Simulation summary

Q: What does GLLB-SC give for LiZnCdGaSe4 in I-4 (+2.25% biaxial strain in the (110) plane, other dimensions held)?
A: The hole mass (harmonic mean over directions) is 0.401 m_e.

Task: estimate the r2SCAN result for rhombohedral Al₃B₄N₇ in No. 160.
Answer: hole mass (harmonic mean over directions) 0.875 m_e

Task: estimate the r2SCAN+D3(BJ) result for orthorhombic C₆H₅I₂N in No. 19 (+2% biaxial strain in the (010) plane).
Answer: hole mass (harmonic mean over directions) 3.620 m_e

Q: What does PBEsol give for K2AgBr7 in I4/mmm (remark: doubtful)?
A: The hole mass (harmonic mean over directions) is 0.211 m_e.

Q: What does LDA give for monoclinic tetradecafluoropentacene in No. 14 (-3% biaxial strain in the (010) plane, other dimensions held)?
A: The hole mass (harmonic mean over directions) is 2.525 m_e.

Q: What does rev-vdW-DF2 give for triclinic PtSe₅SF₂ in No. 1?
A: The hole mass (harmonic mean over directions) is 0.695 m_e.

Task: estimate the WC result for hexagonal IrRbS₂ in No. 194.
Answer: hole mass (harmonic mean over directions) 0.890 m_e

Task: estimate the HSE06+D3(BJ) result for monoclinic C₄H₄N₆S₂ in No. 15 (at 2 GPa) (remark: doubtful).
Answer: hole mass (harmonic mean over directions) 6.217 m_e

Q: What does EV93 give for LiVRhTl in F-43m (on the lattice of LiTaRhTl)?
A: The hole mass (harmonic mean over directions) is 0.361 m_e.

Q: What does PBEsol give for tetragonal PbBa₄O₅ in No. 79 (remark: doubtful)?
A: The hole mass (harmonic mean over directions) is 1.524 m_e.

Task: estimate the r2SCAN result for monoclinic Cd₂As₃I in No. 15 (-1% biaxial strain in the (010) plane).
Answer: hole mass (harmonic mean over directions) 0.515 m_e, energy relative to the unstrained cell 1.351 meV/atom and mean in-plane stress, positive in tension -0.689 GPa

Task: estimate the r2SCAN result for titania(B) (-1% uniaxial strain along [100]).
Answer: hole mass (harmonic mean over directions) 3.715 m_e, energy relative to the unstrained cell 0.876 meV/atom and uniaxial stress, positive in tension -2.174 GPa
In experiments on unstrained TiO2 (anatase, I41/amd), the hole mass is 0.8 m_e (298 K).